We ran r2SCAN+rVV10 on an individual iron adatom on the surface of monolayer 1T-PtSe2 (remark: may depend on the cell and k-mesh) and found that its distance to the nearest Se atom (at its lowest site) is 2.42 Å, its height above the clean surface's outermost atom (at its lowest site) is 1.27 Å, its Bader charge (at its lowest site) is 0.65 e and its magnitude of its Hirshfeld spin moment (at its lowest site) is 3.15 μB.